A Ga dopant on a B site (GaB) in CeCo4B4-type Rh4YB4 (1 in 16) was studied in DFT-r2SCAN, where its energy of substitution equals 0.21 eV.

Within DFT-HSE06, monoclinic Ag3CuSb4 (Cm, no. 8) (remark: doubtful: it includes the strain energy of another functional's geometry) is found to have an E_form of 0.15 eV atom⁻¹.

orthorhombic Ni2SrSi (Pmmn, no. 59) was studied in MGGAC, where its mean density of states in a window of roughly ±0.4 eV centred on EF equals 0.448 states/eV per atom.

Within EV93, a (110)-oriented surface of cubic AlAgYCa (F-43m, no. 216) (5.1 Å film) is found to have a mean density of states in a window of roughly ±0.2 eV centred on EF of 0.901 states/eV per atom.

A neutral S interstitial in Cu3PS4 (P-43m) (32-atom cell, from the pure elements) was studied in DFT-HSE06 (remark: doubtful: it includes the strain energy of another functional's geometry), where its ΔEf equals 3.25 eV.

tetragonal MnSrSi (P4/nmm, no. 129) was studied in DFT (LDA), where its mean density of states in a window of roughly ±0.2 eV centred on EF equals 0.772 states/eV per atom, its spin polarization near EF equals -12.99 % and its largest on-site spin moment equals 1.872 Bohr magnetons.

Within PET-OMat-S (machine-learned potential), a Cu dopant on an In site (CuIn) in corundum-type In2O3 (1 in 12) is found to have an energy of substitution of 3.71 eV.

Within DFT-r2SCAN, V substituting for W (6-fold site) in W2Mo4C5Si (P3m1) (16.7% V) is found to have a mean density of states in a window of roughly ±0.4 eV centred on EF of 0.346 states/eV per atom.

Within HISS, a (11-20)-oriented surface of trigonal PbMnTeO6 (P312, no. 149) (10.2 Å film) (remark: not the ground state) is found to have an E_vac − E_CBM of 4.98 eV.

Within DFT-r2SCAN, triclinic Ag2Au4Pd5 (P-1, no. 2) is found to have an a-axis length of 4.917 angstrom, a lattice constant b of 4.945 angstrom, a c of 7.486 angstrom, a mass density of 14.30 g/cm³, an avg. NN distance rNN of 2.815 angstrom and a min. internuclear distance of 2.814 angstrom.

Within DFT-HSE06, a (100)-oriented surface of orthorhombic GaIn4N5 (Imm2, no. 44) (3.4 Å film) is found to have a specific surface energy of 1.20 J/m^2.

The (101) surface of Ba3Ca4 (I4/mmm) (9.2 Å film) was studied in DFT-PBEsol, where its mean density of states in a window of roughly ±0.2 eV centred on EF equals 1.513 states/eV per atom.

A neutral H interstitial in Cd2Hg2STe3 (Pmm2) (32-atom cell, from the pure elements) was studied in PET-OMat-S+D3(BJ) (machine-learned potential), where its ΔEf equals 0.38 eV.

Within HSEsol, ScTaGa (P4/nmm) is found to have a mean density of states in a window of roughly ±0.4 eV centred on EF of 0.367 states/eV per atom.

A Co dopant on a Si site (CoSi) in orthorhombic ZnSiO3 (Ibam, no. 72) (1 in 8) was studied in DFT-PBEsol, where its energy of substitution equals 7.40 eV.

Within DFT-HSE06, a Sb dopant on a Sn site (SbSn) (8-fold site) in tetragonal Sn3PtBa (I4mm, no. 107) (1 in 15) is found to have an energy of substitution of -0.04 eV.